At the LAK on r²SCAN geometries level, an In atom (with a share of the trapped electrons; neighbours O at 2.12, 2.18, 2.25 and 2.41 Å; nearest metal In at 2.84 Å; 1.97 Å from the defect) at an O vacancy holding one H (charge -1; as H on metal; the missing O was bonded to 4 In; nearest metals In at 1.9 Å, In at 2.0 Å, In at 2.5 Å, In at 2.7 Å and Ga at 3.6 Å) in amorphous InGaZnO4 of low density (5.53 g/cm³) (remark: such values missed their lab check, which had only other elements; a learned potential made the glass; metals trap two of the electrons, and in HSE06 such forms are almost never as stable as charge +1; includes a lasting rearrangement of the glass) shows a quadrupole coupling constant C_Q of ¹¹⁵In of -273 MHz and a η_Q of 0.84.